Computed values

Zr₂Au (I4/mmm, tetragonal), DFT-r2SCAN optimised crystal structure; HSE06 hybrid DFT (remark: the lattice has imaginary phonons at 295 K in one or more functionals); (ρ₀λ)_a, constant mean free path 19.0 ×10⁻¹⁶ Ω m²; ρ₀λ product along c (constant mean free path approximation) 25.8 ×10⁻¹⁶ Ω m²; ρλ product (constant mean free path, from the direction-averaged conductivity) 20.8 ×10⁻¹⁶ Ω m²
YAg₂ (I4/mmm, tetragonal), DFT-r2SCAN optimised crystal structure; LAK; (ρ₀λ)_a, constant mean free path 16.5 ×10⁻¹⁶ Ω m²; ρ₀λ product along c (constant mean free path approximation) 17.1 ×10⁻¹⁶ Ω m²; ρλ product (constant mean free path, from the direction-averaged conductivity) 16.7 ×10⁻¹⁶ Ω m²
LuIrGe (Pnma), r2SCAN structure, axes b < a < c; r²SCAN + SOC; (ρ₀λ)_a, constant mean free path 49.1 ×10⁻¹⁶ Ω m²; product of bulk resistivity and electron mean free path for current along b, with constant mean free path 31.1 ×10⁻¹⁶ Ω m²; ρ₀λ product along c (constant mean free path approximation) 35.6 ×10⁻¹⁶ Ω m²; ρλ product (constant mean free path, from the direction-averaged conductivity) 37.2 ×10⁻¹⁶ Ω m²
RbAu₅ (P6/mmm, hexagonal), DFT-r2SCAN optimised crystal structure; LAK; (ρ₀λ)_a, constant mean free path 24.0 ×10⁻¹⁶ Ω m²; ρ₀λ product along c (constant mean free path approximation) 13.5 ×10⁻¹⁶ Ω m²; ρλ product (constant mean free path, from the direction-averaged conductivity) 19.1 ×10⁻¹⁶ Ω m²
CuTe2 (Pa-3), r2SCAN structure; LAK; ρλ at constant λ 20.0 ×10⁻¹⁶ Ω m²
B2 AuCd (Pm3̄m, cubic), DFT-r2SCAN optimised crystal structure; r2SCAN meta-GGA (remark: the lattice has imaginary phonons at 295 K in one or more functionals); ρλ at constant λ 9.29 ×10⁻¹⁶ Ω m²
Cu3P (P63cm), r2SCAN structure; HSE06 hybrid DFT; (ρ₀λ)_a, constant mean free path 81.5 ×10⁻¹⁶ Ω m²; ρ₀λ product along c (constant mean free path approximation) 91.7 ×10⁻¹⁶ Ω m²; ρλ product (constant mean free path, from the direction-averaged conductivity) 84.7 ×10⁻¹⁶ Ω m²
Zr2Ni3Si4 (Cmce), r2SCAN structure, axes a < c < b; GGA-PBEsol; (ρ₀λ)_a, constant mean free path 15.0 ×10⁻¹⁶ Ω m²; product of bulk resistivity and electron mean free path for current along b, with constant mean free path 35.5 ×10⁻¹⁶ Ω m²; ρ₀λ product along c (constant mean free path approximation) 19.7 ×10⁻¹⁶ Ω m²; ρλ product (constant mean free path, from the direction-averaged conductivity) 20.6 ×10⁻¹⁶ Ω m²
IrSb (P6₃/mmc, hexagonal), DFT-r2SCAN optimised crystal structure; r2SCAN meta-GGA (remark: the lattice has imaginary phonons at 295 K in one or more functionals); (ρ₀λ)_a, constant mean free path 9.76 ×10⁻¹⁶ Ω m²; ρ₀λ product along c (constant mean free path approximation) 9.75 ×10⁻¹⁶ Ω m²; ρλ product (constant mean free path, from the direction-averaged conductivity) 9.76 ×10⁻¹⁶ Ω m²
rock-salt TiC (Fm3̄m, cubic), DFT-r2SCAN optimised crystal structure; r2SCAN meta-GGA; ρλ at constant λ 23.3 ×10⁻¹⁶ Ω m²
Nb₅Pd₄As₄ (I4/m, tetragonal), DFT-r2SCAN optimised crystal structure; r2SCAN meta-GGA; (ρ₀λ)_a, constant mean free path 28.8 ×10⁻¹⁶ Ω m²; ρ₀λ product along c (constant mean free path approximation) 21.4 ×10⁻¹⁶ Ω m²; ρλ product (constant mean free path, from the direction-averaged conductivity) 25.8 ×10⁻¹⁶ Ω m²
Ru₉Zn₇Sb₈ (Fm3̄m, cubic), DFT-r2SCAN optimised crystal structure; HSE06 hybrid DFT; ρλ at constant λ 43.0 ×10⁻¹⁶ Ω m²
Y₂Rh₃Sn₅ (Cmc2₁, orthorhombic), r²SCAN geometry, a < c < b setting; LAK; (ρ₀λ)_a, constant mean free path 10.7 ×10⁻¹⁶ Ω m²; product of bulk resistivity and electron mean free path for current along b, with constant mean free path 97.3 ×10⁻¹⁶ Ω m²; ρ₀λ product along c (constant mean free path approximation) 36.9 ×10⁻¹⁶ Ω m²; ρλ product (constant mean free path, from the direction-averaged conductivity) 22.9 ×10⁻¹⁶ Ω m²
PdBe₅ (F4̄3m, cubic), DFT-r2SCAN optimised crystal structure; r²SCAN + SOC; ρλ at constant λ 24.7 ×10⁻¹⁶ Ω m²
Nb3S4 (P63/m), r2SCAN structure; HSE06 hybrid DFT; (ρ₀λ)_a, constant mean free path 177 ×10⁻¹⁶ Ω m²; ρ₀λ product along c (constant mean free path approximation) 18.6 ×10⁻¹⁶ Ω m²; ρλ product (constant mean free path, from the direction-averaged conductivity) 46.1 ×10⁻¹⁶ Ω m²
YPd₂O₄ (I4₁/a, tetragonal), DFT-r2SCAN optimised crystal structure; LAK; (ρ₀λ)_a, constant mean free path 18.7 ×10⁻¹⁶ Ω m²; ρ₀λ product along c (constant mean free path approximation) 2510 ×10⁻¹⁶ Ω m²; ρλ product (constant mean free path, from the direction-averaged conductivity) 28.0 ×10⁻¹⁶ Ω m²